C5H6O2 [P21/c], at 3 GPa | r2SCAN+D3(BJ) (remark: without LO-TO splitting) | highest phonon wavenumber at q = 0 (without LO–TO splitting) 3246 cm⁻¹
YSc₃AlN₅ [No. 44] | PBEsol | onset of the high-absorption region (α ≥ 10/μm) 1.530 eV | power reflection coefficient at 589 nm 32.73 % | refractive index at a wavelength of 589 nm 3.339 | extinction coefficient κ (λ = 589 nm) 1.013 | refractive index at a wavelength of 193 nm 2.637 | extinction coefficient κ (λ = 193 nm) 1.517